First-principles data

| Compound | Symmetry | Case | Method | Remark | Result |
|---|---|---|---|---|---|
| Al3As2Sb | P3m1 | (0001) in-plane biaxial strain of +2% | PET-MAD-S 1.6 (machine-learned potential) | - | strain energy per atom 8.034 meV atom⁻¹; average in-plane stress (tensile positive) 2.502 GPa |
| ZnGeP2 | P-4m2 | +3% biaxial strain in the (001) plane, other dimensions held | LDA | - | strain energy per atom 20.05 meV atom⁻¹; average in-plane stress (tensile positive) 5.210 GPa |
| MgGa2SiN4 | I-42m | -3% biaxial strain in the (001) plane | r²SCAN | - | strain energy per atom 16.19 meV atom⁻¹; average in-plane stress (tensile positive) -7.992 GPa |
| ordered In0.2Al0.8Sb0.2As0.8 | R3m | (11-20) in-plane biaxial strain of +1% | PBEsol | - | strain energy per atom 2.015 meV atom⁻¹; average in-plane stress (tensile positive) 1.278 GPa |
| ordered In0.5Al0.25Ga0.25As0.5Sb0.5 | Pm | (001) in-plane biaxial strain of -3% | PET-OMAD-S (machine-learned potential) | - | strain energy per atom 15.82 meV atom⁻¹; average in-plane stress (tensile positive) -2.963 GPa |
| barium indium oxide Ba3In2O6 | I4/mmm | shear strain of +3% between the [110] and [001] directions | r²SCAN | - | strain energy per atom 2.001 meV atom⁻¹; shear stress component 1.228 GPa |
| Nb2O5 (niobium(V) oxide) | C2/m | uniaxially strained by -0.8% along [100] | SOGGA11 | doubtful: it relaxed to a cell whose proportions differ from the given one's by over 8% | strain energy per atom 0.399 meV atom⁻¹; uniaxial tensile stress (negative in compression) -0.402 GPa |
| rocksalt strontium sulfide | Fm-3m | uniaxially strained by +0.8% along [111] | mBEEF | - | strain energy per atom 0.299 meV atom⁻¹; uniaxial tensile stress (negative in compression) 0.583 GPa |
| Pb3Sn3SeS5 | Cm | (100) in-plane biaxial strain of -1.5% | r²SCAN | - | strain energy per atom 2.138 meV atom⁻¹; average in-plane stress (tensile positive) -0.865 GPa |
| wurtzite InP | P63mc | -0.75% uniaxial strain along [1-100] | SCAN+rVV10 | - | strain energy per atom 0.554 meV atom⁻¹; uniaxial tensile stress (negative in compression) -0.722 GPa |
| KTlSeS | Ima2 | +2.25% uniaxial strain along [010] | PBEsol | - | strain energy per atom 1.418 meV atom⁻¹; uniaxial tensile stress (negative in compression) 0.723 GPa |
| ordered Cd0.5Hg0.25Zn0.25Se0.75S0.25 | Pmm2 | (001) in-plane biaxial strain of -2.4% | Stillinger-Weber (force field) | - | strain energy per atom 8.966 meV atom⁻¹; average in-plane stress (tensile positive) -2.395 GPa |
| RaAlInTe4 | I222 | -2.4% uniaxial strain along [100] | PBEsol | - | strain energy per atom 2.977 meV atom⁻¹; uniaxial tensile stress (negative in compression) -1.083 GPa |
| AgCuGa2Te3S | Cm | (001) in-plane biaxial strain of -1.5% | r²SCAN | - | strain energy per atom 2.492 meV atom⁻¹; average in-plane stress (tensile positive) -1.020 GPa |
| ordered Cd0.75Hg0.25SbAs | R3m | (0001) in-plane biaxial strain of +3% | r²SCAN | doubtful | strain energy per atom 10.43 meV atom⁻¹ |
| ordered ScTe0.5S0.5 | P63/mmc | (0001) in-plane biaxial strain of -3.6% | MACE-MPA-0 (machine-learned potential) | - | strain energy per atom 26.22 meV atom⁻¹; average in-plane stress (tensile positive) -5.883 GPa |
| rubidium niobium selenide RbNbSe3 | Cmc21 | (001) in-plane biaxial strain of -1% | PBEsol | - | strain energy per atom 0.774 meV atom⁻¹; average in-plane stress (tensile positive) -0.459 GPa |
| lithium mercury bismuth fluoride LiHgBiF6 | P3 | uniaxially strained by +1% along [0001] | r²SCAN | - | strain energy per atom 0.301 meV atom⁻¹; uniaxial tensile stress (negative in compression) 0.798 GPa |
| RaMgPH | P3m1 | (0001) in-plane biaxial strain of -1% | PET-MAD-S 1.6+D3(BJ) (machine-learned potential) | - | strain energy per atom 1.111 meV atom⁻¹; average in-plane stress (tensile positive) -0.779 GPa |
| ordered GaSe0.75S0.25 | P63mc | (0001) in-plane biaxial strain of -2.4% | rVV10 | - | strain energy per atom 10.18 meV atom⁻¹; average in-plane stress (tensile positive) -2.853 GPa |
| YAlO3 (yttrium orthoaluminate) | P3m1 | (0001) in-plane biaxial strain of -1% | PBEsol | - | strain energy per atom 2.222 meV atom⁻¹; average in-plane stress (tensile positive) -2.993 GPa |
| ordered Hf0.5Zr0.5GeO4 | I-4m2 | (100) in-plane biaxial strain of -0.8% | r²SCAN | - | strain energy per atom 2.375 meV atom⁻¹; average in-plane stress (tensile positive) -4.127 GPa |
| ordered Na0.5Li0.5TaS2 | P-3m1 | (0001) in-plane biaxial strain of -1.5% | mBEEF | - | strain energy per atom 4.516 meV atom⁻¹; average in-plane stress (tensile positive) -3.820 GPa |
| Bi3S3O2 | I4/mmm | (001) in-plane biaxial strain of +1.6% | rVV10 | - | strain energy per atom 5.809 meV atom⁻¹; average in-plane stress (tensile positive) 2.640 GPa |